First-principles data

DFT (LDA) gives the (100) surface of CoZnSn (space group Ama2) (10.3 Å film) a work function of 4.70 eV. DFT (PBEsol) predicts that the (001) surface plane of ScCu2Si (space group Cmcm, no. 63) (6.3 Å film) has a work function of 4.06 eV. DFT (LDA) predicts that a (010) film of Ti3V2C5 (about 8 Å thick, with Ta for the outermost Ti) has a work function of 4.09 eV. DFT (r2SCAN) gives the (110) surface plane of SrSc4Zn5 (space group P4/mmm, no. 123) (7.2 Å film) a work function of 3.58 eV. hybrid DFT (HSE06) gives the (100) surface of CaTi2Ir2 (space group I4/mmm) (8.4 Å film) a work function of 3.39 eV. DFT (LDA) gives the (100) surface plane of Y2IrNiAl (space group Imm2, no. 44) (8.3 Å film) a work function of 3.14 eV. DFT (r2SCAN) gives the (11-20) surface plane of Ge3Si2C (space group P3m1, no. 156) (7.4 Å film) a work function of 4.73 eV. SOGGA gives the (100) surface of PtPb2 (space group I4/mcm) (10.5 Å film) a work function of 3.70 eV. r2SCAN+SOC predicts that the (010) surface plane of Pd6ZnIn5 (space group C2/m, no. 12) (13.7 Å film) has a work function of 4.52 eV. DFT (r2SCAN) predicts that the (100) surface of MgCo2B2 (space group I4/mmm) (6.9 Å film) has a work function of 4.46 eV. DFT (r2SCAN) gives a film with its surfaces parallel to the (100) planes of Co3Ga (about 7 Å thick, with In for the outermost Ga) a work function of 4.43 eV. hybrid DFT (HSE06) gives the (0001) surface plane of Au2Sb (space group P63/mmc, no. 194) (8.6 Å film) (remark: doubtful) a work function of 4.53 eV.